First-principles data

- lanthanum bismuth gallium oxide LaBiGa2O6 in R32: PBE enthalpy of formation -2.03 eV per atom
- lead aluminum hafnium oxide PbAl2HfO6 in R32: r2SCAN calculated lowest direct band-gap energy E_dir 3.530 eV